Computed values

[rVV10] Sn3O2I2 (space group C2/m): min. optical phonon freq. at Γ (imag. as negative) = -145.8 cm⁻¹
[r2SCAN meta-GGA] KNaO6Ta2 (space group Fm-3m, No. 225), biaxial ε_∥ = -1.5%, (001) plane: V/N = 12.2 Å3/atom
[r²SCAN-L] Nb2Ru (space group P-3m1, No. 164), constrained to the Hf2Ru lattice: N(E) within ~0.2 eV of E_F = 0.520 states/eV per atom
[r2SCAN meta-GGA] ZrTa5C6 (space group P-3m1): V/N = 11.4 Å3/atom
[HSE06 hybrid DFT] PdCu2Sn2 (space group P-6m2) (remark: without LO-TO splitting): highest phonon wavenumber at q = 0 (without LO–TO splitting) = 219 cm⁻¹
[DFT (PBEsol)] BrClH2O2SnSr (space group Cm, No. 8): V/N = 17.6 Å3/atom
[PET-OMat-S (machine-learned potential)] BrCdLiS (space group P3m1, No. 156): V/N = 26.2 Å3/atom
[HSE06 hybrid DFT] CuAlSTe (space group Cc): computed energy band gap = 2.49 eV
[DFT (PBEsol)] Ag3Al2La2Ni (space group P3m1, No. 156): min. optical phonon freq. at Γ (imag. as negative) = 53.56 cm⁻¹, ab-plane electron-phonon resistivity at 300 K = 31.91 μΩ-cm, phonon-induced electrical resistivity in the c direction at 300 K = 155.6 μΩ-cm, electron-phonon coupling constant λ = 0.615, electron mean free path (EMFP) at 300 K = 4.243 nm
[r2SCAN meta-GGA] Cu2Ga2S5 (space group P-3m1, No. 164): computed energy band gap = 0.00 eV
[DFT (PBEsol)] α-Sn (space group Fd-3m, No. 227), biaxial ε_∥ = +4.5%, (001) plane: min. optical phonon freq. at Γ (imag. as negative) = 169.0 cm⁻¹, lattice thermal conductivity at 300 K, averaged over x, y and z = 15.23 W m⁻¹ K⁻¹, κ_ph(300 K) perpendicular to the c axis = 16.46 W m⁻¹ K⁻¹, lattice thermal conductivity κ_L along c at 300 K = 12.79 W m⁻¹ K⁻¹, average lattice thermal conductivity of the isotopically pure crystal at 300 K = 15.93 W m⁻¹ K⁻¹ [measured: unstrained Sn (I41/amd): thermal conductivity = 52 W/(m K) (along c, 300 K); unstrained Sn (tetragonal, I41/amd): thermal conductivity = 0.64 W/(cm K) (298 K); unstrained Sn (β, I41/amd): thermal conductivity = 74 W/(m K) (single crystal, in the basal plane, 298 K)]
[HSE06 hybrid DFT] Al5Cu4Ir (space group P4/m, No. 83): computed energy band gap = 0.00 eV
[mBJ] N2SiZn (space group R-3m, No. 166), uniaxially strained by +1.6% along [0001]: computed direct gap E_g,dir = 4.067 eV
[PBEsol+D3] GaLi2Te4Tl (space group I-4, No. 82), uniaxially strained by +1% along [001]: strain energy per atom = 0.193 meV per atom, uniaxial stress σ (positive in tension) = 0.198 GPa
[r2SCAN meta-GGA] InAl2NAs2 (space group P3m1): unit-cell edge length a = 3.859 Å, lattice constant c = 9.369 Å, mass density = 4.572 g cm⁻³, mean nearest-neighbour distance = 2.210 Å, minimum first-shell coordination distance d_min of As = 2.399 Å, maximum first-shell bond length around arsenic = 2.623 Å
[MACE-MPA-0 (machine-learned potential)] AlIrTiW (space group F-43m, No. 216): Hill shear modulus = 38.62 GPa, Young's modulus (Voigt–Reuss–Hill average) = 109.5 GPa, elastic tensor component C11 = 242.1 GPa, elastic tensor component C12 = 209.7 GPa, elastic tensor component C44 = 68.09 GPa, isotropic Poisson ratio (VRH) = 0.417